Calculated properties

When Mg3La3NiPd2 in P-62m, #189 (ε_biax = -1% in the (10-10) plane) is calculated with MACE-MPA-0 (machine-learned potential), the energy relative to the unstrained cell is 1.267 meV/atom and the mean in-plane stress, positive in tension is -0.846 GPa.